With r²SCAN, we obtain for a neutral Ge(Co) center in CoNbGe2 [P4/nmm] (32 atoms per supercell) a DOS within ~0.4 eV of EF of 0.534 states/eV per atom, a spin polarization near the Fermi level of -27.65 %, a net magnetic moment of the simulation cell (spin only) of 7.547 μ_B and a maximum local spin moment of 1.255 μ_B.
Calculations on a neutral V(C) center (next to 1 Mo, 1 Nb and 4 Ti) in Ti6NbMoC4 [R3m] (24 atoms per supercell) with GGA-PBEsol yield a DOS within ~0.4 eV of EF of 0.773 states/eV per atom.
Calculations on TaMo2SeS5 [Cm] with rev-vdW-DF2 yield a DOS within ~0.4 eV of EF of 0.342 states/eV per atom and a formation energy referenced to the Cm phases of TaMo2Se6 and TaMo2S6 of -2.392 meV/atom.
Calculations on Cd substituting for In in WPt6In [P4/mmm] (1 in 4) with r²SCAN+SOC yield a DOS within ~0.4 eV of EF of 0.554 states/eV per atom.
With HSE, we obtain for Pd3Cu13 [Amm2] a DOS within ~0.4 eV of EF of 0.212 states/eV per atom.
Calculations on a neutral V(Hf) center in Ca2HfIr3 [P63/mmc] (36 atoms per supercell) with vdW-DF-cx yield a DOS within ~0.4 eV of EF of 0.678 states/eV per atom.
With HSE, we obtain for a Si(Ge) center (site 2 of 3) in Sn3Ge5 [Fmm2] (on 1 of 20 sublattice sites) a DOS within ~0.4 eV of EF of 0.037 states/eV per atom.
Calculations on a neutral Au vacancy in Zr3Pt2AuAl3 [P31m] (54-atom cell) with optB88-vdW yield a DOS within ~0.4 eV of EF of 0.595 states/eV per atom.